Computed values

Task: estimate the r²SCAN+rVV10 result for Rb3NaCuI5 in Imm2.
Answer: formation energy -1.50 eV per atom